{"compound": "amorphous SiO2 of low density", "system": "one triplet O2 molecule, at one cell's bottleneck, centred 3.15 Å from the nearest atom of the undisturbed glass, closest contact O to O 3.12 Å, at the transition state", "method": "r2SCAN+rVV10", "remark": "the glass is a bond-switching model; the search can miss sites where the gas takes an electron or reacts; the top is approximate, as no saddle converged", "Bader charge of the molecule [e]": 0.00, "share of the free molecule's spin that stays on it": 1, "bond length in the molecule [Å]": 1.225, "largest displacement of an atom of the glass [Å]": 0.03, "strain energy of the glass [eV]": 0.00}